optB86b-vdW gives ScSF [Pmmn, no. 59] a ΔHf of -2.86 eV atom⁻¹.